Simulation summary

A Zn atom (bonded to 4 O; 3.35 Å from the defect) at interstitial H (charge -1; as H on metal; nearest metals Zn at 1.6 Å, Zn at 1.9 Å, Zn at 2.1 Å, Zn at 3.0 Å and Zn at 3.1 Å) in amorphous In-Zn oxide (In:Zn = 1:5) was studied in r²SCAN (remark: not checked against measurements; a learned potential made the glass; usually not the lowest form at this charge; without the cell's charged background, about 0.2 eV higher per unit of positive charge; with the core hole its sign may differ), where its initial-state Zn 1s binding energy relative to the average for zinc in the defect-free film equals -0.11 eV and its initial-state contribution to the Zn 1s binding energy shift, referenced to the same atom with no defect present equals -0.27 eV.